PET-OMat-S (machine-learned potential) predicts that InGa3Sb4 [P-43m] has a Poisson's ratio (Hill average) of 0.256, a Vickers hardness (empirical estimate) of 3.736 GPa, a longitudinal speed of sound in a polycrystal of 3.764 km/s, a transverse speed of sound in a polycrystal of 2.156 km/s and an elastic Debye temperature of 225.5 K.
GLLB-SC predicts that W2MoS5Se [Cm] (remark: doubtful) has a mean electron mass of 0.65 electron masses.
Experimentally, GaP0.5As0.5 (alloy, F-43m) has a smallest direct gap of 2.04 eV (polycrystal, 1e+17 carriers per cm³, 300 K, electroreflectance). HSE06@PBE gives a (11-20)-oriented CuPt-ordered Ga2PAs surface [R3m] (film 3.9 angstroms in thickness) a calculated smallest direct gap of 2.670 eV.
MACE-MPA-0 (machine-learned potential) gives a neutral N-site vacancy (V(N)) in antiperovskite Sc3AlN (40-site supercell, all Δμ = 0 relative to the elemental phases) a defect formation energy of 4.6 eV.
DFT (PBE) gives a (11-20)-oriented AgAl surface [R-3m] (film 8.9 angstroms in thickness) a surface energy of 0.8 J/m².
DFT (PBEsol) gives a (110)-oriented film of Cu (t ≈ 11 Å, outermost Cu atoms replaced with Ag) a work function of 4.3 eV.
DFT (LDA) predicts that Sb incorporated on the Sn sublattice (Sb(Sn)) in TiSnO4 [I-4m2] (1 out of 5) (remark: doubtful) has a net spin moment of the cell of 0.360 μB and a largest spin moment on one atom of 0.065 μB.
Measurements on CuSbS2 (Pnma) find an ionisation energy of 4.98 eV (surface cleaned in vacuo, no thermal treatment, Sb- and S-rich surface, XPS). DFT (PBEsol) gives a (100)-oriented CuSbS2 surface [Pnma] (film 12.0 angstroms in thickness) an ionization potential of 5.1 eV.
DFT (PBE) gives V substituting for Ti in SrTiO3 [R3m] (25% V) (remark: doubtful) a net spin moment of the cell of 0.936 μB.
DFT (PBE) gives a (100)-oriented SnGeO4 surface [Pmn2_1] (film 9.3 angstroms in thickness) a surface energy of 1.5 J/m².
DFT (PBEsol) predicts that a (010)-oriented NbAl surface [Cmmm] (film 6.4 angstroms in thickness) has a surface energy of 2.0 J/m².
DFT (r2SCAN) gives a neutral Al-site vacancy (V(Al)) in C15 YAl2 (supercell size: 24 atoms) a mean outward shift of the defect site's first shell of neighbours of -0.018 Å and a largest shift of a host atom of 0.035 Å.
DFT (PBE) predicts that the (0001) surface of akimotoite (MgSiO3) [R-3] (9.1 Å film) has a surface energy of 1.0 J/m².
DFT (PBE) gives Zr4C3N [Pm-3m] an energy of formation of -1.2 eV per atom.
DFT (LDA) gives a neutral S-site vacancy (V(S)) in ScAlCS [Pmm2] (32-site supercell, all Δμ = 0 relative to the elemental phases) (remark: doubtful: it includes the strain energy of another functional's geometry) a defect formation energy of 4.6 eV.
DFT (PBEsol) gives the (010) surface of Ca2Ge2Se3Te3 [Cm] (4.8 Å film) a surface energy of 0.2 J/m².